DFT results

PBEsol predicts that potassium tetrahydridozincate [I4/mmm, #139] has an effective mass of electrons of 0.36 m_0.
rev-vdW-DF2 predicts that Se2S [P21, #4] ((001)-plane biaxial strain: -3.6%, cell clamped out of plane) (remark: doubtful: it relaxed to a cell whose proportions differ from the given one's by over 8%) has an effective mass of electrons of 0.30 m_0.
r2SCAN+D3(BJ) gives 1T-platinum disulfide an effective mass of electrons of 0.30 m_0.
r2SCAN+D3(BJ) gives C4H4GaI3N2 [P-1] (-0.8% biaxial strain in the (001) plane) (remark: doubtful) an effective mass of electrons of 5.58 m_0.
r²SCAN predicts that Ba4PBiSe [I4mm, #107] has an effective mass of electrons of 0.16 m_0.
PBEsol+D3 gives WZ aluminum arsenide an effective mass of electrons of 0.29 m_0. Experimentally, AlAs (zinc blende, F-43m) has an electron mass of 0.71 m_e (density-of-states).
PBEsol gives NaGaSbH [P63mc, #186] an effective mass of electrons of 0.30 m_0.
mBEEF predicts that C6H6N2O2Te [P-1, #2] (under 2 GPa) (remark: doubtful) has an effective mass of electrons of 2.68 m_0.
SCAN gives magnesium orthostannate [P-3m1, #164] an effective mass of electrons of 0.35 m_0.
r2SCAN+D3(BJ) gives InSiTe3 [C2/m, #12] an effective mass of electrons of 0.51 m_0.
PBEsol gives Cu4Al2InBS8 [C2, #5] an effective mass of electrons of 0.20 m_0.
PBEsol predicts that HgMg2Zn2SeTe4 [Cm, #8] (remark: doubtful: the gap is so narrow that the bands may be inverted) has an effective mass of electrons of 0.06 m_0.
r²SCAN gives Sr3Zn3SeTeS4 [C2, #5] an effective mass of electrons of 0.22 m_0.
r²SCAN gives tin carbide [P3m1, #156] an effective mass of electrons of 0.09 m_0.
r²SCAN gives Cu2SO3 [P21/c, #14] (-1.6% (010) biaxial strain) an effective mass of electrons of 1.88 m_0.
MVS gives hafnium oxide [Pmn21, #31] (+3.38% shear deformation between [100] and [010]) an effective mass of electrons of 1.07 m_0.